Crystal; Space group; System; Functional; Result; measured
intermetallic Y2Cu2Ga3; Cmcm, no. 63; -; r²SCAN; "real permittivity ε′ at 633 nm 0.78; imaginary dielectric function ε2(633 nm) 15"; -
intermetallic Sc4RhIr2Ga; R-3m, no. 166; recoil-free γ-ray resonance absorption by iridium-193; r²SCAN; Ir Mössbauer shift δ (w.r.t. Ir metal) 1.63 mm/s; -
U2N3; Ia-3; -; r²SCAN; enthalpy of formation -1.67 eV per atom; formation enthalpy -169 kcal/mol (298 K)
Rb2ReBr5Cl; I4mm; -; r2SCAN+rVV10; "hole effective mass in the ab plane 2.6 mₑ; effective hole mass along the crystallographic c axis 1.3 mₑ"; -
Na2BaPa2O7 (sodium barium protactinium oxide); I4/mmm, no. 139; -; r²SCAN; "elastic shear modulus 45.9 GPa; elastic modulus 117 GPa; Poisson's coefficient ν 0.28; density 6.39 g cm⁻³; B 78.4 GPa; Ranganathan–Ostoja-Starzewski anisotropy index 0.82"; -
Tl2CaCdCl6 (thallium calcium cadmium chloride); P4mm, no. 99; -; r2SCAN+rVV10; enthalpy of formation -1.73 eV per atom; -
intermetallic SrNiIr2Ga4; R-3m, no. 166; -; r²SCAN; density of states at the Fermi level 0.40 per eV per atom; -
intermetallic NpPt3; P63/mmc, no. 194; -; r²SCAN; "average partial charge on neptunium by Bader partitioning 1.71 e; average partial charge on platinum by Bader partitioning -0.57 e"; -
t-tellurium; -; -; r2SCAN with spin–orbit coupling; "energy separation of the spin-split valence bands 160 meV; conduction-band spin splitting 7 meV"; -
Sr2GaSi3; Pmm2; -; r²SCAN; bulk resistivity times mean free path along the axis where the product is largest 34.6 ×10⁻¹⁶ Ω m²; -
Ra3InS4Cl; I4/mcm; -; r2SCAN+rVV10; "per-atom electron population of the occupied In(5s) states 0.9; centre of gravity of the occupied In 5s states with respect to the top of the valence band -6.18 eV; per-atom electron population of the occupied In(5p) states 1.7; per-atom electron population of the occupied S(3p) states 5.2; centre of gravity of the occupied S 3p states with respect to the top of the valence band -1.15 eV; per-atom electron population of the occupied Cl(3p) states 5.8"; -
MnSn2B2O6; C2/m, no. 12; -; r2SCAN+U+rVV10 shifted to the HSE06 gap; "RI at 589 nm (vibration direction 37° from a) 2.10; n at 589 nm along the indicatrix axis 44° from the crystallographic c axis 2.17; refractive index at 589 nm for light polarized along b 2.42"; -